m-HfO$_2$ ($\bar{1}$11) slab in vacuum (P21/c, 6 cation layers), bare, doped with 1 Nb for Hf and 1 N for O per 44 Å² cell, dopants in the second cation layer by r2SCAN on r2SCAN+rVV10 geometries (remark: not checked against measurements) -> solution energy (taking up monoclinic NbON and giving off monoclinic HfO2) 0.389 eV per Nb, vacuum-level offset of the doped film minus that of the undoped film (dopant-side face relative to the opposite face) 0.15 eV